First-principles data

According to r2SCAN meta-GGA, Zr4W3Re5 (R-3m) (partner: Ag(111), face: (0 1 8)) has a r2SCAN work of adhesion to Ag(111) of 2.54 J/m^2.

At the r2SCAN meta-GGA level, Sc3Hf2B4N3 (No. 186) (partner: Ag(111)) shows a r2SCAN work of adhesion to Ag(111) of 2.83 J/m^2.